First-principles data

Formula & Symmetry & Case & Method & Remark & Result \\
\hline
(10$\bar{1}$0)-oriented β-Si$_3$N$_4$ covered by NH$_2$ and NH species at respective areal densities of 4.5 and 4.5 per nm² & - & etch step (*N)Si(OH)3 + H2O(g) + H2O(g) → *NH + H2O(g) + Si(OH)4(g) (H2O breaking the last Si-N back bond, with a second H2O as the proton's relay; once the site has reacted with 2 H2O; the site also has a dative bond to *NH2), lateral cell size: 1.32 nm² & rev-vdW-DF2//r2SCAN+rVV10 & r2SCAN+rVV10 missed its lab check on barriers; a barrierless path may exist; a higher saddle may lie on the way; a lower path may exist & activation barrier (from the adsorbed state) 1.13 eV; transition-state energy (relative to the separated reactants) -0.18 eV; reverse barrier (from an intermediate) 1.80 eV; overall barrier (largest rise from any state to a later one, desorption included) 1.79 eV \\
reaction 1/2 [Cu(iPr-amd)]2(g) + 1/2 [Al(N(CH3)2)3]2(g) + 1/2 H2(g) → Cu(s) + Al(N(CH3)2)2(iPr-amd)(g) + HN(CH3)2(g) & - & iPr-amd: N,N'-diisopropylacetamidinate & ωB97M(2) with measured sublimation enthalpies & the same calculation in ωB97M-V missed its lab check & reaction enthalpy at 298 K -0.24 eV \\
ordered Hf$_{0.5}$Zr$_{0.5}$O$_2$ & Pc & C$_\text{O}$-Ga$_\text{Hf}$ complex, polar orthorhombic phase, Hf and Zr in alternate (001) planes, charge 0, spin 1/2, on the O site with 2 Hf and 1 Zr at a mean 2.11 Å, about C1 symmetry, nucleus: O with 1 Ga at 1.95 Å and 2 Zr at 2.02 to 2.10 Å, 2.96 Å from the atom with the most spin & HSE06 hybrid DFT & this charge is never the stable one; the sign means little, as η is near 1 & quadrupole coupling eQVzz/h of ¹⁷O 1.60 MHz; field-gradient asymmetry η 0.99 \\
the gas-phase protolysis TaH3Cp2 + HCl → TaH3CpCl + CpH & - & - & r2SCAN-D4//ωB97X-D3(BJ) & the same calculation in ωB97M-V missed its lab check on transition metals' reaction enthalpies & reaction enthalpy at 298 K 58.8 kJ/mol \\
a-TeO$_2$ & - & reaction Te-O + NH3 → Te-NH2 + H-O of one molecule with one Te-O bond, initial state with the molecule next to one representative site: d(Te–O) = 2.03 Å, ∠Te–O–Te = 123°, attacked Te neighbors 4 O, leaving O neighbors 2 Te & r2SCAN+rVV10 & a learned potential made the glass; other bonds change too & Bader charge of the attacked Te 2.41 e; Bader charge of the leaving O -1.17 e; Bader charge of the molecule's N -1.29 e; Bader charge of the transferred H 0.46 e \\
a-InGaZnO (In:Ga:Zn = 5:1:3) & - & In atom (bonded to 6 O; 3.94 Å from the defect) at an O vacancy (charge 0; the missing O was bonded to 2 In and 2 Zn; nearest metals Zn at 1.5 Å, In at 1.9 Å, In at 2.0 Å, Zn at 2.9 Å and Zn at 3.5 Å) & r2SCAN meta-GGA & such values missed their lab check, which had only other elements; a learned potential made the glass; the structure isn't a minimum in HSE06 & quadrupole coupling C_Q of ¹¹⁵In -148 MHz; field-gradient asymmetry η 0.67 \\
oxygen vacancy (V_O) close to the interface between amorphous La$_2$O$_3$ and amorphous HfO$_2$ & - & distance to interface 1 = 1.3 Å, in a-HfO$_2$, nearest neighbors 3 × Hf, 1 × La & TASK & one site in one model; one charge is only metastable; the glass itself may hold the carrier; the defect moves or rebonds away from this site; a nearby site is lower; a lower state of another sort isn't counted; includes a wider rearrangement of the stack; a lower structure may be missing; the same calculation in HSE06 missed its lab check & transition level above valence band of amorphous La2O3 (+2/+1) 4.69 eV \\
reaction Zr(CH3)2Cp2* → Zr(CH3)2(Cp)* + (Cp)* on Si-terminated ZrSi2(021) (axes c < a < b) & - & - & harmonic transition-state theory on RPBE//rev-vdW-DF2 & the path may rise further; only an estimate, as no saddle converged & log10 of the forward rate constant in s⁻¹ (200 °C) -17.1; log10 of the forward rate constant in s⁻¹ (300 °C) -11.9; log10 of the forward rate constant in s⁻¹ (400 °C) -8.3; log10 of the backward rate constant in s⁻¹ (300 °C, per site at unit coverages) -10.9; log10 of the reaction probability per collision from the gas (300 °C) -31.8 \\
wurtzite AlN & - & H$_\text{N}$, net charge +2 e & PBEsol (partly with r2SCAN force constants) + T-matrix & not checked against measurements; the defect's scattering is probably a little low; a charged defect's resonance can depend on the cell's size & lowest resonant phonon-scattering frequency (sharp or broad, from the scattering phase shifts) 4.0 THz \\
gas-phase ligand-exchange reaction TiHCl$_3$ + SiH$_4$ → TiH$_2$Cl$_2$ + SiH$_3$Cl & - & - & ωB97X-D3(BJ) & - & Ti-H distance (new bond in the first product) 1.67 Å; Ti-H Mayer bond order (new bond in the first product) 0.97; Hirshfeld charge on the Ti in the first product 0.48 e; Si-Cl distance (new bond in the second product) 2.05 Å; Si-Cl Mayer bond order (new bond in the second product) 1.13; Hirshfeld charge on the Si in the second product 0.34 e \\
gas-phase ligand-exchange reaction ScBr$_3$ + SiCl(CH$_3$)$_3$ → ScBr$_2$Cl + SiBr(CH$_3$)$_3$ & - & - & transition-state theory with Eckart tunneling on ωB97M-V//ωB97X-D3(BJ) & not checked against measurements; overstated, as the saddle lies below the reactants & log10 of the reaction probability per collision (100 °C, high-pressure limit) -5.1; log10 of the reaction probability per collision (200 °C, high-pressure limit) -5.2; log10 of the reaction probability per collision (300 °C, high-pressure limit) -5.3; log10 of the reaction probability per collision (400 °C, high-pressure limit) -5.4 \\
cubic CuBe & Pm$\bar{3}$m & under uniaxial tension along [111], all other stress components relaxed & RPBE & past the first instability in r2SCAN & true tensile stress (at 27.5% tensile strain) 22.8 GPa \\
reconstructed amorphous Al$_2$O$_3$ with F & - & one impact of a neutral 15 eV Ar atom, incident along the surface normal, on a trajectory passing 1.32 Å from the F atom 0.7 Å above the top and 1.45 Å from the Al atom 0.5 Å below the top, substrate at 0 K & r2SCAN molecular dynamics & one trajectory, not a mean; a learned potential made the glass & greatest recoil energy of any of the slab's F atoms 3.96 eV \\
tetragonal MoSi$_2$ & I4/mmm & cleavage along a (001) plane doped with Hf at Mo sites, C11b structure, Hf sheet of 2.44 nm⁻² or 1 per 4 primitive surface cells, uncharged cell, fracture plane between atomic layers spaced 1.33 Å, Si outermost on each face & r2SCAN+rVV10 on r2SCAN geometries & not checked against measurements & change in the rigid work of separation per Hf atom (from the pure crystal's) -0.71 eV; peak traction (in rigid separation, estimated at r2SCAN's peak opening) 34.6 GPa; relative change in the peak traction (from the pure crystal's, estimated at r2SCAN's peak opening) -4.7 % \\
HfO$_2$($\bar{1}$11) (monoclinic), bare then modified, O ⟶ 2 F at 0.8 nm⁻² & - & recoil ejection of F from the surface, 7.889 eV primary knock-on atom F in the topmost position, 3 F–Hf bonds to the slab, directed along the normal toward vacuum, 1.31 nm² cell, 0 K, one simulation & r2SCAN molecular dynamics & - & magnetic moment within the F's atomic spheres (at 6.15 fs) 0.00 μB; magnetic moment within the F's atomic spheres (at 12.93 fs) 0.00 μB; magnetic moment within the F's atomic spheres (at 19.24 fs) 0.00 μB; magnetic moment within the F's atomic spheres (at 27.68 fs) 0.00 μB; magnetic moment within the F's atomic spheres (at 37.01 fs) 0.00 μB; magnetic moment within the F's atomic spheres (at 45.41 fs) 0.00 μB \\
cubic ZnS & - & H$_\text{i}$, charge -1, C2v symmetry, local vibrational mode: the 3rd highest of 3, a bend or wag of H across its bonds to Zn and Zn & r2SCAN meta-GGA & - & isotope shift of the harmonic wavenumber (D in place of the defect's H) -231.2 cm-1; harmonic H/D wavenumber ratio (D in place of the defect's H) 1.386 \\
gaseous TaCl4(Me-amd) & - & name: tetrachloro(N,N'-dimethylacetamidinato)tantalum & ωB97X-D3(BJ) & - & Hirshfeld charge on the Ta atom 0.61 e; least positive Hirshfeld charge on one Cl atom -0.21 e; most positive Hirshfeld charge on one Cl atom -0.16 e; Hirshfeld charge on the N,N'-dimethylacetamidinato ligand 0.13 e \\
cubic TiN & Fm$\bar{3}$m & cleavage along a (100) plane doped with Ru at Ti sites, areal density of Ru 2.79 per nm² (1 every 4 planar primitive cells), neutral cell, cut across a 2.12 Å interlayer gap, mixed Ti/N termination on each face & RPBE on rescaled r2SCAN geometries & not checked against measurements & change in the rigid work of separation per Ru atom (from the pure crystal's) -0.76 eV; peak traction (in rigid separation, estimated at r2SCAN's peak opening) 25.2 GPa; relative change in the peak traction (from the pure crystal's, estimated at r2SCAN's peak opening) -6.6 % \\
amorphous In-Ga oxide (In:Ga = 3:1) & - & In atom (bonded to 5 O; 2.88 Å from the defect) at interstitial H (charge +1; as a hydroxyl; nearest metals In at 2.5 Å, In at 2.7 Å, In at 2.9 Å, In at 3.0 Å and In at 3.1 Å) & r2SCAN meta-GGA & not checked against measurements; a learned potential made the glass; without the cell's charged background, about 0.2 eV higher per unit of positive charge; with the core hole its sign may differ & initial-state In 1s binding-energy shift (relative to its element's mean in the defect-free film) -0.08 eV; initial-state In 1s binding-energy shift (relative to the same atom without the defect) 0.03 eV \\
BN & F-43m & Co on B's site, neutral, 2 unpaired electrons & r2SCAN meta-GGA & rough, as its electronic state depends on the k-points & distance from Co to N (the 4 nearest N) 1.78 Å \\
GaP & F-43m & Zn on Ga's site at the P core of the Lomer edge dislocation, Burgers vector 1/2⟨110⟩, line along ⟨110⟩, glide plane (001), core structure: 5/7 ring, one defect per 15.4 Å of line & HSE06 on r2SCAN geometries & the same calculation in r2SCAN missed its lab check in Si; includes the potential of a charged line, which depends on the cell; the crystal between the cell's cores is strongly sheared & binding energy to the dislocation (positive if they attract, Fermi level 0.37 eV above the valence band) 0.84 eV; binding energy to the dislocation (positive if they attract, Fermi level 1.59 eV above the valence band) 0.84 eV \\
(N$_2$)_i in a-Ga$_2$O$_3$ & - & - & DD-PBE0 & a learned potential made the glass; not checked against measurements; a lower hop is often missed; one hop doesn't show how mobile it is & standard deviation over sites beside voids of the lowest single-hop barrier (charge 0, N2 moves to another place) 0.75 eV \\
surface reaction Mo(C$_6$H$_6$)$_2$(ads) → Mo(C$_6$H$_6$)(ads) + C$_6$H$_6$(ads) on Mo/N-terminated β-Mo$_2$N(001) & - & - & RPBE//rev-vdW-DF2 & this method puts whole depositions too far uphill; an adsorbed state has a lower form, perhaps behind a barrier & reaction energy (each species adsorbed separately) -2.18 eV \\
ferroelectric o-phase (Pca21) HfO$_2$ (001) layer between two grounded W (110) contacts & - & 8 cation planes thick, bcc W strained to fit the film, abrupt single-domain model, polarization counted from cubic fluorite, with 1/2 O added for each outermost cation at its top interface, polarized away from the top interface & TASK on r2SCAN+rVV10 geometries & not checked against measurements & out-of-plane electric field in the film (negative if it opposes the polarization) 1.7 MV/cm \\
cubic CaF$_2$ & Fm$\bar{3}$m & Au diffusing interstitially, path: the lowest for long-range travel, charge +1 & r2SCAN meta-GGA & not checked against measurements & migration barrier at a hydrostatic volume change of -1.5% 1.009 eV; migration barrier at a hydrostatic volume change of +1.5% 0.859 eV; migration barrier at -2% biaxial strain in the (001) plane in the most favourable orientation 0.967 eV; migration barrier at +2% biaxial strain in the (001) plane in the most favourable orientation 0.728 eV; migration barrier at -1% strain under uniaxial stress along [110] in the most favourable orientation 0.862 eV; migration barrier at +1% strain under uniaxial stress along [110] in the most favourable orientation 0.851 eV \\
aqueous-phase hydrolysis of the Si-N linkage by H$_3$O⁺ in the SiF$_3$-NHCH$_3$ cluster representing SiCN & - & 3 added explicit waters, c(etchant) = 1 mol/L, along the associative path & DLPNO-CCSD(T)/CBS//B3LYP-D4 plus ωB97M-V/SMD solvation & this method missed its lab check; the change with temperature is unreliable; probably too high, as the hydronium must stay beside the bond; ωB97M-V's Si-N barriers are far below those from measured etch rates & log10 of the Eyring rate per bond in s⁻¹ (80 °C, 1 mol/L of etchant) 3.6; log10 of the Eyring rate per bond in s⁻¹ (160 °C, 1 mol/L of etchant) 4.8 \\
4H-SiC & - & O$_\text{C}$-H$_\text{i}$ complex, quasi-cubic (k) C site, total magnetic moment 0 μB for q = +1 and 1 μB for q = 0, metastable configuration for q = +1 & r2SCAN meta-GGA & - & mass-weighted displacement ΔQ between the charge states (+1/0) 1.21 amu^½ Å; largest displacement of an atom between the charge states (+1/0) 0.25 Å \\
reaction Al(CH3CH(CH2)CH3)3* → Al(CH3CH(CH2)CH3)2* + CH3CH(CH2)CH3* on Al/Sc-terminated Al3Sc(111) precovered with 2.5 CH3CH(CH2)CH3 per nm² & - & periodic surface cell of 2.03 square nanometres & RPBE//rev-vdW-DF2 & - & energy of the transition state less that on the clean surface, both relative to the gas 1.88 eV \\
the reaction Ru(C2H5)Cp(CO)2* → Ru(C2H5)(CO)2* + (Cp)* on Ru(0001) precovered with 7.5 CO per nm² & - & 1.59 nm² cell & rev-vdW-DF2 & DFT didn't follow the whole path & Ru-C distance in the transition state (breaking bond) 2.25 Å; magnitude of the transition state's imaginary frequency (rigid slab) 79 cm-1; net Bader charge on the adsorbate in the transition state -0.81 e; zero-point correction to the forward barrier -0.13 eV \\
adsorbed SiH$_2$I$_2$ on NiSi(111) (mixed Ni/Si termination, CO precoverage 8.6 nm⁻²) & - & periodic surface cell of 1.16 square nanometres & optB88-vdW//rev-vdW-DF2 & the same calculation in rev-vdW-DF2 missed its lab check on clean surfaces; the surface itself rearranges; it may split as it lands; an adsorbed state may be short-lived; the clean surface was searched harder than the layer; it binds differently on the clean surface & change in adsorption energy from the clean surface (positive if weaker) 0.13 eV \\
wurtzite GaN & - & Os$_\text{Ga}$, charge +3, spin 1, about C3v symmetry, nucleus: N with 1 Os at 1.86 Å and 3 Ga at 2.07 to 2.09 Å, 1.86 Å from the atom with the most spin, mean of 3 alike & r2SCAN on HSE06 geometries & - & quadrupole coupling eQVzz/h of ¹⁴N 1.07 MHz; net spin on the atom (in its Voronoi cell) 0.137 electrons \\
F_i in an Ru(0001)/a-Al$_2$O$_3$/Ru(0001) stack & - & interface 1, 8.2 Å from the electrode's outer plane, in the amorphous Al$_2$O$_3$ film, 10.5×10¹³ /cm² & HSE06 hybrid DFT & one site in one model; run without spin & charge state at the electrode's Fermi level -1 e; number of Bader electrons that the electrode gains from the defect -0.29; length of the F atom's shortest bond, to Al 1.790 Å; Bader charge of the F atom -0.93 e \\